First-principles data

| Compound | Space group | Functional | Result |
|---|---|---|---|
| Cs2KB6O10Br | Cm | G0W0 with the Bethe-Salpeter equation (from r2SCAN) | calculated optical energy gap from BSE on top of G0W0 7.27 eV; energy of the lowest-lying direct excitonic state at the G₀W₀+BSE level 7.27 eV; calculated exciton binding energy Eb accounted for in the optical band gap 0.97 eV |
| LiSr3AlSb2Se2 | P21/c | r2SCAN | net spin moment 0.00 μB/atom |
| Sr2MgFeSi4O12 | I4 | r2SCAN | mean atomic volume 13.5 A^3/atom |
| Sr2BeSb2 | Pmmn | r2SCAN+rVV10 | calculated E_gap 0.00 eV |